PBEsol on HSE06 geometries predicts that Cl on the C site neighboring Be on the Si site in 4H-SiC (4H polytype, charge 0, spin 1/2, on the hexagonal site of C and the quasi-cubic site of Si, about C1 symmetry, nucleus: C with 4 Si at 1.88 to 1.90 Å, 4.4 Å from the atom with the most spin) has an A_iso(¹³C) of 24.1 MHz, a dipolar part of the ¹³C hyperfine interaction, (A∥ − A_iso)/2 of 1.42 MHz and a local spin population from Voronoi analysis of 0.015 electrons.

HISS gives the H interstitial neighboring Al on the Zr site in HfZrO4 (hafnium zirconium oxide) (Pc) (net spin 1 μB at charge -1 and 0 μB at charge -2, in a metastable form at charge -2) (remark: one charge is never the lowest (negative U)) a total mass-weighted distortion ΔQ (-1/-2) of 3.15 amu^½ Å and a maximum ionic displacement between the -1 and -2 charge states of 0.20 Å.

TASK predicts that N_O near the a-HfO2/a-SiO2 interface (1.3 Å into the amorphous HfO2 from interface 1, at a site bonded to 3 Hf) (remark: one site in one model; includes a wider rearrangement of the stack; not converged with the cell's size; an unsure charge correction; the same calculation in HSE06 missed its lab check) has an effective correlation energy U_eff at charge state +2 of 1.03 eV.

r²SCAN-D4/SMD//B3LYP-D4 gives silicon oxidation by aqueous H2O2 in the cluster approximation (Si-Si bond of SiH2(SiH3)-SiH3) (no further explicit waters, etchant at 1 mol/L, one-step oxidation) (remark: this method missed its lab check; another saddle is lower in this method) a largest free energy barrier at 25 °C measured from the reactants or any preceding minimum of 155.0 kJ mol⁻¹ and a lg(k/s⁻¹) per bond from Eyring theory at 25 °C and c(etchant) = 1 mol/L of -14.4.

HSE06 predicts that Li on Ga's site next to Si on Ga's site in wurtzite GaN (P63mc) (charge +1, spin 1, about C1 symmetry, nucleus: Li with 4 N at 1.93 to 2.31 Å, part of the defect, 2.23 Å from the atom with the most spin) has a smallest-magnitude principal component of the ⁷Li HFC tensor of -2.36 MHz, an intermediate-magnitude principal component of the ⁷Li HFC tensor of -3.62 MHz and a ⁷Li principal hyperfine coupling constant of largest magnitude of -7.57 MHz.

r²SCAN+rVV10 with HSE06 band edges + a hydrogenic model with r²SCAN's band mass predicts that the Na interstitial in Al4Sb3As (P-43m) (an ordered alloy) (remark: a lower state may be missing; spin-orbit coupling matters here, and is left out) has a (+/0) thermodynamic transition level above the valence band edge of 1.40 eV and a (+/0) thermodynamic transition level below the conduction band edge of 0.02 eV.

PBEsol on HSE06 geometries predicts that O on the P site neighboring Mg on the Ga site in zinc-blende GaP (charge -1, spin 1/2, about Cs symmetry, nucleus: P with 4 Ga at 2.35 to 2.36 Å, 5.95 Å from the atom with the most spin, mean of 2 alike) has a local spin population from Voronoi analysis of 0.021 electrons.

HSE06 gives an O vacancy with added N near the interface of amorphous Al2O3 on β-Ga2O3(-201) (0.7 Å into the amorphous Al2O3 from interface 2) (remark: one site in one model; a metastable level; the defect moves or rebonds away from this site; includes a wider rearrangement of the stack; this method missed its lab check) a thermodynamic transition level ε(+3/+2) relative to the β-Ga2O3 VBM of 1.81 eV.

PBEsol on HSE06 geometries predicts that the H interstitial neighboring N on the As site in zinc-blende GaAs (charge 0, spin 1/2, about C3v symmetry, nucleus: Ga with 1 H at 2.19 Å and 3 As at 2.43 Å, with the most spin) (remark: the isotropic part lacks core polarization) has an A_iso(⁶⁹Ga) of 913 MHz and a Ga-69 dipolar hyperfine constant A_dip (A∥ = A_iso + 2A_dip) of 81.8 MHz.

PBEsol predicts that GaN (wurtzite), Be content 8.33% and Hf content 8.33% of cation sites (stress-free, one quasi-random Ga40Be4Hf4N48 cell, single domain) (remark: not checked against measurements) has an e33 of 0.94 C m⁻², an e31 of -0.43 C m⁻², an e15 of -0.26 C m⁻² and an effective piezoelectric stress coefficient e31,f of a clamped film of -0.72 C m⁻².

HISS predicts that the H interstitial neighboring F on the O site in alpha-Al2O3 (R-3c) (net spin 1 μB at charge -1 and 0 μB at charge -2, in a metastable form at charge -1) (remark: one charge is never the lowest (negative U); it has rearranged away from the named sites; such values missed their lab check) has an E_rel (q = -1, from the q = -2 geometry) of 2.31 eV, a dimensionless Huang–Rhys coupling constant S for the defect relaxing in charge state -1 from its charge -2 geometry of 57, a 1D effective phonon energy ħΩ, charge -1, -1/-2 CCD of 36 meV, an E_rel (q = -2, from the q = -1 geometry) of 2.27 eV, a dimensionless Huang–Rhys coupling constant S for the defect relaxing in charge state -2 from its charge -1 geometry of 47 and a 1D effective phonon energy ħΩ, charge -2, -1/-2 CCD of 43 meV.

rev-vdW-DF2 gives TaI5 adsorbed on Si-terminated TaSi2(10-12) precovered with 6.5 I per nm² (1.53 nm² cell) (remark: this method missed its lab check on clean surfaces; the surface itself rearranges; an adsorbed state may be short-lived; it may split as it lands; the search may have missed a lower arrangement of the layer; the clean surface was searched harder than the layer; it binds differently on the clean surface) an adsorption energy penalty vs. the clean surface (positive = weaker binding) of 2.13 eV.

r²SCAN+rVV10 gives a C atom (in a molecule with no bond to the surface; bonded to 3 C and Pt) of intact adsorbed Pt(MeCp)Me3 on bare NiAl (110) substrate (coverage 1.08 per nm²) a smallest bond length d(C–C) of 1.42 Å, a largest bond length d(C–C) of 1.49 Å, a bond length d(C-Pt) of 2.36 Å and a height above the topmost non-hydrogen atom of the adsorbate-free surface of 3.4 Å.

LAK on r²SCAN geometries predicts that an O atom (bonded to 1 Ga and 3 Zn at 1.86 to 2.06 Å) in amorphous Ga-Zn-O with Ga:Zn = 1:2 (defect-free, quenched sample 3) (remark: such values missed their lab check; a learned potential made the glass) has a C_Q (e²qQ/h) of ¹⁷O of -2.64 MHz.

r2SCAN predicts that an O atom (bonded to 1 In and 2 Zn; 3.85 Å from the defect) at interstitial H (charge +1; as a hydroxyl; nearest metals Ga at 2.7 Å, Ga at 2.7 Å, In at 2.8 Å, In at 2.8 Å and In at 3.0 Å) in In-Ga-Zn oxide (amorphous, 4:1:1 metal atomic ratio) (remark: such values missed their lab check; a learned potential made the glass) has a C_Q (e²qQ/h) of ¹⁷O of 5.29 MHz and an EFG asymmetry parameter η of 0.08.

r2SCAN gives Zr interstitial in a-Ir45Ta55 (relaxed from the largest voids, mean over sites) (remark: this method missed its lab check; a learned potential made the glass; single hops understate the barrier to diffusion) a smallest single-jump activation barrier of 1.54 eV.

r²SCAN with semicore states gives an O atom (bonded to 2 In and 2 Ga at 1.87 to 2.33 Å) in amorphous In-Ga-O with In:Ga = 1:2 (defect-free, quenched sample 4) (remark: such values missed their lab check; a learned potential made the glass) a C_Q (e²qQ/h) of ¹⁷O of -1.76 MHz.

r²SCAN+rVV10 gives S solute at the Mo(110)∥BLG coincidence-lattice interface (one solute atom per 1.12 nm², matched at 16:22 surface cells, rotated by 6.2°, graphene strained by -0.1% and -2.6%) (remark: not checked against measurements; an idealized interface, with no sites tried inside the graphene) a min E_seg vs. substitutional solute in bulk Mo (E_seg < 0: segregation favored) of -2.74 eV.

LAK on r²SCAN geometries gives an O atom (bonded to 2 In and 1 Ga; 3.01 Å from the defect) at interstitial H (charge -1; as a hydroxyl; nearest metals Ga at 2.5 Å, In at 2.7 Å, Ga at 2.9 Å, In at 2.9 Å and Ga at 3.1 Å) in In-Ga-Zn oxide (amorphous, 2:3:1 metal atomic ratio) (remark: such values missed their lab check; a learned potential made the glass; metals trap two of the electrons, and in HSE06 such forms are almost never as stable as charge +1; the sign means little, as η is near 1) a C_Q (e²qQ/h) of ¹⁷O of -4.02 MHz.

r²SCAN+rVV10 gives Nb cluster with 3 atoms on Cu(100) (lowest form found, unreacted with the surface) (remark: this method missed its lab check) a −E_form per atom of the adsorbed cluster, relative to isolated adatoms (positive = stable) of 1.38 eV, a detachment energy of one atom to an isolated adatom of 1.86 eV, an E_form per atom (vs. bulk metal) of 1.65 eV and a cohesive energy per atom of the adsorbed cluster, including its bonding to the surface, vs. free atoms (positive = bound) of 5.11 eV.

PBE0-D3(BJ)/SMD//B3LYP-D4 predicts that the aqueous-phase Si–O bond cleavage of Si(NH2)(OH)2–OSiH3 (silicon oxynitride cluster) by OH⁻ in the presence of N(CH3)4⁺ (3 further explicit waters, etchant at 1 mol/L, its parts already together, associative path) (remark: this method missed its lab check; in ωB97M-V/SMD it lies below a neighboring minimum, so is no barrier from that side) has a TS3 free energy referenced to the free reactants (H transfer, 25 °C) of -6.8 kJ mol⁻¹.

r2SCAN predicts that an O atom (bonded to 3 Ga; 2.78 Å from the defect) at an O vacancy (charge +2; the missing O was bonded to 3 Ga; nearest metals Ga at 1.8 Å, Ga at 2.3 Å, Ga at 2.4 Å, Ga at 2.5 Å and In at 3.5 Å) in amorphous In-Ga oxide (In:Ga = 1:5) (remark: such values missed their lab check; a learned potential made the glass) has a C_Q (e²qQ/h) of ¹⁷O of 4.33 MHz and an EFG asymmetry parameter η of 0.27.

rev-vdW-DF2 gives the band of the Si-O stretch of O bonded to three Hf and Si (mixed with the Hf-O stretch of O bonded to Hf and Si; one mode per cell) at the reacting site after the step O-H* + Si(nPr)Cl3 → O-Si(nPr)Cl2* + HCl on hydroxylated monoclinic HfO2(-111), with 2.3 terminal OH and 2.3 bridging OH per nm² (1.3 nm² cell) (remark: such values missed their lab check in r2SCAN+rVV10; the product may have lower forms) a harmonic vibrational frequency of 561 1/cm.

r²SCAN with HSE06 band edges predicts that Se on the N site in w-InN (with chemical potentials relative to the elements of -1.36 eV for Se and -0.2 eV for N) (remark: an unsure finite-size correction; not converged with the cell's size; not checked against measurements) has a formation energy E_f of the defect with charge +1 for a Fermi level at the top of the valence band of -0.38 eV and a defect formation energy with E_F halfway between the VBM and CBM of -0.04 eV.